Calculations on B2 RuAl (space group Pm-3m, #221) (+3% shear strain between [001] and [110]) with HSEsol yield a lowest ω_opt(Γ) (< 0 if imaginary) of 305.1 cm-1.

Calculations on FeCoAl2 (space group Fm-3m, #225) (at 10 GPa) with DFT-LDA yield a lowest ω_opt(Γ) (< 0 if imaginary) of 269.4 cm-1.